First-principles data

When Ag2AlInSeS3 [P1, triclinic] is calculated with PBEsol+D3 (remark: doubtful: it includes the strain energy of another functional's geometry), the alloy formation enthalpy from the C2 parent compounds Ag2In2SeS3 and Ag2Al2SeS3 is 0.495 meV/atom.